r²SCAN+D3(BJ) gives the (11-20) surface of RbHS (space group R3m) (12.9 Å film) a computed smallest direct gap of 3.576 eV.
LDA predicts that the (010) surface of AgAuS2 (space group C2/m) (7.2 Å film) has a density of states within about 0.2 eV of the Fermi level of 0.464 states/eV per atom.